Simulation summary

At the r2SCAN level, β-hexaboron monoxide shows an E_g (r2SCAN, no SOC) of 2.08 eV.
According to r2SCAN, monoclinic MgPb2O2Cl2 (No. 12) has an E_g (r2SCAN, no SOC) of 3.15 eV.
At the r2SCAN level, rhombohedral Rb2SrSe2O8 (No. 166) shows an E_g (r2SCAN, no SOC) of 4.79 eV.
According to r2SCAN, monoclinic YLaNa2O4 (No. 10) has an E_g (r2SCAN, no SOC) of 4.47 eV.